{"compound": "intermetallic IrAgZn2", "space_group": "Fm-3m, #225", "method": "DFT-r2SCAN", "interband ε2 (3 eV)": 7.2, "interband ε2 (5 eV)": 5.4}
{"compound": "strontium platinum copper germanide (Sr2PtCu3Ge4)", "space_group": "P-4m2, #115", "method": "DFT-r2SCAN", "interband ε2 (3 eV)": 7.3, "interband ε2 (5 eV)": 6.9}
{"compound": "intermetallic Sc3Pt4In4", "space_group": "Immm, #71", "method": "DFT-r2SCAN", "interband ε2 (3 eV)": 11, "interband ε2 (5 eV)": 8.7}
{"compound": "Sr2Cu3AgGa4", "space_group": "P-4m2", "method": "DFT-r2SCAN", "interband ε2 (0.5 eV)": 72, "interband ε2 (0.75 eV)": 40, "interband ε2 (1 eV)": 32, "interband ε2 (1.25 eV)": 24, "interband ε2 (1.5 eV)": 23, "interband ε2 (2 eV)": 11}
{"compound": "cubic silicon diarsenide", "method": "DFT-r2SCAN", "interband ε2 (3 eV)": 25, "interband ε2 (5 eV)": 17}
{"compound": "Ba4Pt3Cu", "space_group": "Pmm2", "method": "DFT-r2SCAN", "interband ε2 (3 eV)": 12, "interband ε2 (5 eV)": 5.0}
{"compound": "intermetallic Mg5HfAu6", "space_group": "Immm, #71", "method": "DFT-r2SCAN", "interband ε2 (0.5 eV)": 138, "interband ε2 (0.75 eV)": 74, "interband ε2 (1 eV)": 57, "interband ε2 (1.25 eV)": 38, "interband ε2 (1.5 eV)": 26, "interband ε2 (2 eV)": 14}
{"compound": "intermetallic PdPtGa2", "space_group": "P21, #4", "method": "DFT-r2SCAN", "interband ε2 (3 eV)": 16, "interband ε2 (5 eV)": 7.1}
{"compound": "zirconium niobium boride (ZrNbB2)", "space_group": "Amm2, #38", "method": "DFT-r2SCAN", "interband ε2 (0.5 eV)": 13, "interband ε2 (0.75 eV)": 15, "interband ε2 (1 eV)": 16, "interband ε2 (1.25 eV)": 19, "interband ε2 (1.5 eV)": 23, "interband ε2 (2 eV)": 18}
{"compound": "Zr4SbN2S", "space_group": "P-6m2, #187", "method": "DFT-r2SCAN", "interband ε2 (0.5 eV)": 50, "interband ε2 (0.75 eV)": 46, "interband ε2 (1 eV)": 32, "interband ε2 (1.25 eV)": 31, "interband ε2 (1.5 eV)": 30, "interband ε2 (2 eV)": 21}
{"compound": "intermetallic LaInGa2", "space_group": "P4/mmm, #123", "method": "DFT-r2SCAN", "interband ε2 (0.5 eV)": 61, "interband ε2 (0.75 eV)": 31, "interband ε2 (1 eV)": 49, "interband ε2 (1.25 eV)": 40, "interband ε2 (1.5 eV)": 38, "interband ε2 (2 eV)": 23}
{"compound": "CaNi4P2", "space_group": "R-3m", "method": "DFT-r2SCAN", "interband ε2 (0.5 eV)": 46, "interband ε2 (0.75 eV)": 28, "interband ε2 (1 eV)": 23, "interband ε2 (1.25 eV)": 18, "interband ε2 (1.5 eV)": 15, "interband ε2 (2 eV)": 13}